Calculated properties

Ta₂VO₆ (space group P-31m) by M05 -> calculated widest gap near the Fermi level 2.856 eV, calculated gap between filled and empty levels 2.856 eV, largest spin moment on one atom 2.560 μB
AlGa₃N₂PSb (space group Imm2) by PET-OMat-S (machine-learned potential) -> bulk modulus 85 GPa
Cr8Rh (space group I4/mmm) by GGA-PBEsol -> formation energy 0.06 eV per atom
ordered MoS₀.₅SeTe₀.₅ (space group R3m), neutral vacancy on the Te sublattice, 24 atoms per supercell, pure elements as reference by r2SCAN meta-GGA (remark: doubtful: it includes the strain energy of another functional's geometry) -> formation energy 1.77 eV
Ti₂PSe₂ (space group R-3m), two-dimensional (2D) nanosheet, 3-layer by DFT-LDA -> density of states within about 0.2 eV of the Fermi level 0.418 states/eV per atom
Ag₈Ga₂Sb (space group C2/m) by HSE06 hybrid DFT (remark: doubtful: the k-mesh, or the interpolation on it, may be too coarse) -> density of states within about 0.4 eV of the Fermi level 0.264 states/eV per atom
Ta₅TiC₅Si (space group Cm), neutral H interstitial, 36 atoms per supercell by HSE06 hybrid DFT -> density of states within about 0.4 eV of the Fermi level 0.260 states/eV per atom
ZrSiC₂ (space group P3m1), Nb-on-Zr substitution, 1/9 substitution by GGA-PBEsol (remark: doubtful) -> substitution energy 0.57 eV
CdIn₂O₄ (cadmium indate) (space group I4₁/amd), Ta-on-Cd substitution, 1/4 substitution by HSE06 hybrid DFT (remark: doubtful: it includes the strain energy of another functional's geometry) -> substitution energy 0.06 eV
Y2ScIn2 (space group P4/mbm), (100) surface, 15.6 Å film by HSE06 hybrid DFT -> density of states within about 0.2 eV of the Fermi level 0.612 states/eV per atom
AgTeO₃ (space group P2₁/m), Bi-on-Te substitution (6-fold site), 1/8 substitution by r2SCAN meta-GGA (remark: doubtful) -> substitution energy 1.42 eV
Ti5CN4 (space group I4/mmm), (110) surface, 4.2 Å film by PET-MAD-S 1.6 (machine-learned potential) -> surface energy 1.67 J/m²
NiCu₂Al₄ (space group I4/mmm) by OFR2 -> density of states within about 0.4 eV of the Fermi level 0.248 states/eV per atom
ordered ScSe₀.₅S₀.₅ (space group P6₃/mmc), Br-on-Se substitution, 1/8 substitution by GGA-PBEsol -> substitution energy 1.10 eV
Ta9Pd26Si (space group I4/mmm) by DFT-LDA -> density of states within about 0.4 eV of the Fermi level 0.419 states/eV per atom
TiNiSnS₃, As-on-Sn substitution in a sheet, 1/6 substitution by DFT-LDA -> density of states within about 0.4 eV of the Fermi level 0.406 states/eV per atom
La₈Al₂Ge (space group C2/m) by MACE-MPA-0 (machine-learned potential) -> formation energy -0.30 eV per atom
BaIrGaO₆ (11-20) (space group P312), 5.2 Å thick film by DFT-LDA -> calculated smallest direct gap 0.867 eV
SrRh3Zn2 (space group P6/mmm) by PET-OMat-S (machine-learned potential) -> bulk modulus 112 GPa
MgZr2Al (space group P4/mmm), neutral Ar interstitial, 36-atom cell by r2SCAN+SOC -> density of states within about 0.4 eV of the Fermi level 0.704 states/eV per atom
Zr5Ru6Al (space group Immm) by r2SCAN meta-GGA -> density of states within about 0.4 eV of the Fermi level 0.262 states/eV per atom
La2ScAlO6 (space group R3), neutral Al-on-La antisite (site 2 of 2), 30-atom cell by DSH -> calculated widest gap near the Fermi level 6.379 eV, calculated gap between filled and empty levels 6.379 eV
MgCoAs (space group Pnma), (110) surface, 10.1 Å film by r2SCAN meta-GGA (remark: doubtful) -> density of states within about 0.2 eV of the Fermi level 0.357 states/eV per atom, spin polarisation near the Fermi level 1.91 %, largest spin moment on one atom 1.588 μB
V₃W₃Mo (100) (space group P-1), 9.2 Å thick film by r2SCAN+SOC -> density of states within about 0.2 eV of the Fermi level 0.770 states/eV per atom
ScSbSe₃, two-dimensional (2D) nanosheet by r2SCAN meta-GGA -> lattice constant a 3.909 Å, lattice constant b 7.037 Å, height between the outermost atoms 6.615 Å
Heusler FeCo2Ge (space group Fm-3m), Cu substituting for Fe, 1 in 8 by PBEsol+DMFT -> largest lasting moment of a d shell in the paramagnet 2.612 μB, largest instantaneous moment of a d shell 2.795 μB
MgVO₃ (110) (space group Cmcm), 18.6 Å thick film by r2SCAN meta-GGA -> surface energy 1.29 J/m²
spinel GeCu₂O₄ (space group I4₁/amd), Cl-on-O substitution, 1/16 substitution by GGA-PBEsol (remark: doubtful: it relaxed to a cell whose proportions differ from the given one's by over 8%) -> substitution energy 1.74 eV
MnBi2GeS6 (space group R3), neutral Mn-on-Bi antisite (site 2 of 2), 30-atom cell, from the pure elements by rMS-RPBEl (remark: not the ground state; doubtful: it includes the strain energy of another functional's geometry) -> formation energy -0.59 eV
Si4C3Sn (space group R3m), (11-20) surface, 5.0 Å film by r2SCAN meta-GGA -> mean distance to the nearest neighbour 1.899 Å, distance between the film's outermost nuclei 4.445 Å, shortest distance between two atoms 1.613 Å
ScZr8 (space group I4/mmm), (001) surface, 8.8 Å film by r2SCAN meta-GGA -> density of states within about 0.2 eV of the Fermi level 1.782 states/eV per atom
ScNi2Au (space group P4/mmm) by HISS (remark: doubtful) -> density of states within about 0.4 eV of the Fermi level 0.217 states/eV per atom